We ran r2SCAN on YAuGe [P63mc] and found that its total magnetic moment per atom is 0.00 μ_B/atom. We ran r2SCAN on Ba₂Pd₄Sb₂Se [P3̄m1] and found that its hyperbolic bandwidth is 0.30 eV, its chroma √(a*² + b*²) is 15, its L* colour parameter is 68, its CIE a* is 7, its CIELAB b* is 14 and its smallest principal plasma frequency ħω_p is 0.39 eV. When NaSiBO₄ [R3c] is calculated with r²SCAN+rVV10, the total (electronic + ionic) dielectric constant is 5.1. We ran r²SCAN+D4 on Li₅H₃(OH)₂ [I4/mmm] and found that its average volume per atom is 7.8 Å^3/atom.